First-principles data

DFT-PBEsol gives Hf2PbN [P63/mmc] a volume of 16.9 Å³ per atom. PET-MAD-S 1.6 (machine-learned potential) predicts that Sn3Hg2PbS6 [P-31m] has a volume of 24.5 Å³ per atom. RS-DDH gives Rb2LiIrI6 [P-3m1] (at 1 GPa) a theoretical smallest direct gap of 3.364 eV. LDA+U predicts that AgSe2O5 [C2/c] has a volume of 12.9 Å³ per atom.